{"compound": "(001) Ta2VC3 surface", "space_group": "Immm", "system": "9.2 Å thick film", "method": "PBEsol", "surface formation energy [J m⁻²]": 3.81}
{"compound": "HfZrTaNb2N5", "space_group": "Imm2", "method": "SCAN", "remark": "doubtful: it includes the strain energy of another functional's geometry", "formation energy from the elements [eV atom⁻¹]": -1.41}
{"compound": "(100) Bi2Pd surface", "space_group": "I4/mmm", "system": "6.7 Å thick film", "method": "RPBE", "remark": "doubtful: it includes the strain energy of another functional's geometry", "surface formation energy [J m⁻²]": 0.49}
{"compound": "AgNiCuAl", "space_group": "P4mm", "system": "(110) surface, 4.1 Å film", "method": "PBEsol", "remark": "doubtful", "DOS within ~0.2 eV of E_F [states/eV per atom]": 0.477}
{"compound": "(010) Sn3SiGe2C6 surface", "space_group": "Cm", "system": "15.3 Å thick film", "method": "r2SCAN", "EA [eV]": 4.50}
{"compound": "MgCdZn2O4", "space_group": "Cm", "system": "(010) surface, 8.3 Å film", "method": "PBE+D3(BJ)", "ionisation energy [eV]": 5.71}
{"compound": "MgZn3O4", "space_group": "Pmm2", "system": "neutral vacancy on the Mg sublattice, biaxially strained by -1% in the (001) plane, cell of 32 atoms", "method": "PBEsol", "remark": "doubtful: the moment doesn't fit the electron count, so bands are partly filled on this k-mesh", "net spin magnetization integrated over the cell [μ_B]": 1.882, "highest spin moment of any atom [μ_B]": 0.216}
{"compound": "Al2CoRu", "space_group": "P4/mmm", "method": "r2SCAN", "bulk modulus K [GPa]": 208}
{"compound": "RuRh2", "space_group": "P-3m1", "method": "LAK", "DOS within ~0.4 eV of E_F [states/eV per atom]": 1.035}
{"compound": "In2GaAs3", "space_group": "P3m1", "system": "(11-20) surface, 8.6 Å film", "method": "r2SCAN+D3(BJ)", "remark": "doubtful: it includes the strain energy of another functional's geometry", "surface formation energy [J m⁻²]": 0.67}
{"compound": "CdZnSe2", "space_group": "R3m", "system": "(11-20) surface, 4.1 Å film", "method": "r2SCAN", "average distance from each atom to its closest neighbor [Å]": 2.430, "vertical distance between the film's topmost and bottommost nuclei [Å]": 2.702, "minimum nearest-neighbour distance [Å]": 2.371}
{"compound": "TaNb5N6", "space_group": "P-62m", "method": "PET-OMAD-S (machine-learned potential)", "mean atomic volume [Å3/atom]": 10.4}